formula, system, theory, remark, result
the reaction Ta(CH3)3Cl2* → Ta(CH2)(CH3)2Cl2* + H* on Al-terminated Al3Ta(110) precovered with 5.0 C2H5 per nm², 1.4 nm² cell, optB88-vdW//rev-vdW-DF2, "the same calculation in rev-vdW-DF2 missed its lab check on clean surfaces' barriers; the layer rearranges into a higher form than its reference, and a lower one may exist; a lower path may have been missed", activation barrier from the adsorbed reactant 2.13 eV; energy of the transition state relative to the gas-phase reactant 1.52 eV
aluminum nitride, "Pt_{Al}, total magnetic moment 2 μB for q = +1 and 3 μB for q = 0", HISS, "from an extrapolated curve; such barriers missed their lab check, and real ones can be far lower", classical capture barrier from the configuration-coordinate curves (hole capture at charge 0) 0.53 eV